Computed values

We ran r2SCAN on Ga5Pd13 in C2/m and found that its ρ is 10.90 g/cm³, its energy relative to competing phases is -3 meV atom⁻¹, its crystal binding energy relative to isolated atoms is 4.31 eV atom⁻¹ and its N(EF) is 0.24 per eV per atom.